PBEsol on HSE06 geometries run on α-Al2O3 (space group R-3c), Hf on Al's site next to Si on Al's site, charge -1, spin 1/2, about C3 symmetry, nucleus: Al with 6 O at 1.84 to 1.99 Å, 3.23 Å from the atom with the most spin, mean of 3 alike (remark: this charge is never the stable one) finished: ²⁷Al CQ = -3.27 MHz, integrated spin magnetization in the atom's Voronoi volume = -0.001 electrons
TASK run on vacant O site near the boundary between non-crystalline Y2O3 and non-crystalline SiO2, at a depth of 5.3 Å in amorphous Y2O3 from interface 1, 3-fold coordinated by Y (remark: one site in one model; shallow levels aren't counted; a lower structure may be missing) finished: equilibrium charge state for EF = E_VBM of a-Y2O3 = 2 e, q at EF = E_CBM of amorphous Y2O3 = 0.00 e
r2SCAN+rVV10 run on adsorbate-free Si(100) with tilted dimers in a p(2×2) arrangement, band of the antisymmetric N-C stretch of CH3 bonded to N (one mode per cell) at the reacting site after the step SiMe3(NMe2) → SiMe3* + NMe2*, cell area 1.2 nm² (remark: the product may have lower forms) finished: mean bond distance of the stretching bonds = 1.451 Å, longitudinal Cartesian force constant between the bonded atoms = 20.6 eV/Å²
HISS run on 4H-SiC, complex formed by a missing C atom and C-site S (VC–SC), C(h)–C(h) pair, M = 1 μB (q = +1), M = 0 μB (q = 0) (remark: this method missed its lab check) finished: (+/0) thermodynamic transition level above the valence band edge = 1.98 eV, (+/0) thermodynamic transition level below the conduction band edge = 1.70 eV
DFT-HSE06 run on zinc-blende GaAs, complex formed by As-site O and Ga-site Mg (OAs–MgGa), lowest formation energy configuration for each q finished: lowest principal elastic dipole moment at charge -2 and EF = Ev (positive sign: defect expands the lattice) = -11.3 eV, intermediate principal double-force moment of the defect (elastic dipole, positive = expansive), charge -2, Fermi level at the top of the valence band = -10.5 eV, P1 in the -2 charge state for EF = Ev (elastic dipole principal values ordered P1 ≥ P2 ≥ P3, positive for dilatation of the crystal) = 2.6 eV
harmonic transition-state theory on r2SCAN+rVV10//rev-vdW-DF2 run on AlH(CH3)2(ads) → AlH(CH3)(ads) + CH3(ads) on Al3Ti(110) (Al termination, Cl precoverage 10.0 nm⁻²), surface cell area 1.4 nm² (remark: the same calculation in rev-vdW-DF2 missed its lab check on clean surfaces' barriers; the surface itself rearranges; an adsorbed state may be short-lived; the layer has a lower arrangement that the search missed; may include a further rebuilding of the surface; only an estimate, as no saddle converged) finished: 200 °C forward rate constant, log10(k/s⁻¹) = -0.5, 300 °C forward rate constant, log10(k/s⁻¹) = 1.5, 400 °C forward rate constant, log10(k/s⁻¹) = 2.9
r2SCAN ΔSCF on r2SCAN+rVV10 geometries run on bare GaN(10-10) surface, F atom (bonded to Ga of the surface) of the adsorbed product of the step WF6 → WF5* + F*, adsorbed at an areal density of 1.01/nm² (remark: not checked against measurements; the product may have lower forms) finished: F 1s core-electron binding energy shift (ΔCEBE) relative to F bound to W in an isolated WF6 molecule = -4.59 eV, ΔBE_initial(F 1s) vs. F bonded to W in WF6(g) = -3.33 eV, core-hole screening part of the F 1s CLS relative to F bonded to W in an isolated WF6 molecule = -1.26 eV
HSE06 ΔSCF run on SiO2 on (1-100)-oriented SiC (4H polytype), O atom (bonded to 1 H at 1.04 Å and 2 Si at 1.74 to 1.79 Å; bonded to the added H; 0.4 Å into the amorphous SiO2 from the interface) at interstitial H (charge +1; 1.3 Å into the amorphous SiO2 from the interface) in a stack (remark: atoms' shifts narrowly missed their lab check; one small model of the interface) finished: O 1s core-level shift relative to the same atom in the defect-free structure = 2.87 eV
DD-PBE0 on HSE06 geometries run on monoclinic HfO2, complex formed by Hf-site La and O-site F (LaHf–FO), charge +1, spin 1/2, on the O site with 3 Hf at a mean 2.08 Å, about C1 symmetry, nucleus: La with 6 O at 2.28 to 2.43 Å and 1 F at 2.32 Å, part of the defect, 2.35 Å from the atom with the most spin (remark: the isotropic part lacks core polarization) finished: isotropic part of the ¹³⁹La hyperfine tensor = 120 MHz, ¹³⁹La dipolar hyperfine term A_dip (A∥ = A_iso + 2A_dip) = 41.0 MHz
DD-PBE0 on HSE06 geometries run on wurtzite AlN (space group P63mc), B on Al's site next to Mg on Al's site, charge +1, spin 1, about Cs symmetry, nucleus: Mg with 4 N at 1.99 to 2.35 Å, part of the defect, 2.88 Å from the atom with the most spin (remark: the isotropic part lacks core polarization) finished: ²⁵Mg isotropic hyperfine coupling constant = 4.35 MHz, anisotropic ²⁵Mg hyperfine coupling constant b (A∥ = a + 2b) = -0.76 MHz
DFT-r2SCAN run on amorphous In-Zn-O with In:Zn = 2:1, In atom (bonded to 5 O; 2.89 Å from the defect) at an O vacancy holding one H (charge +1; as H on metal; the missing O was bonded to 3 In and 1 Zn; nearest metals In at 2.3 Å, In at 2.4 Å, In at 2.4 Å, Zn at 2.7 Å and In at 2.9 Å) (remark: such values missed their lab check, which had only other elements; a learned potential made the glass; the structure isn't a minimum in HSE06; includes a lasting rearrangement of the glass) finished: ¹¹⁵In C_Q = 171 MHz, quadrupolar asymmetry = 0.84
transition-state theory on r2SCAN+rVV10 with PBEsol's prefactor run on a single Co adatom at a B step (with a triangular microfacet) of Zr(0001) (remark: this method missed its lab check on barriers; functionals disagree on its spin; the slab's magnetism may be an artefact) finished: single-path rate of adatom descent at the step via the hopping mechanism at 25 °C = 1.7e-08 s⁻¹, single-path rate of adatom descent at the step via the hopping mechanism at 100 °C = 0.00020 s⁻¹, single-path rate of adatom descent at the step via the hopping mechanism at 250 °C = 8.7 s⁻¹, single-path rate of adatom descent at the step via the hopping mechanism at 400 °C = 3300 s⁻¹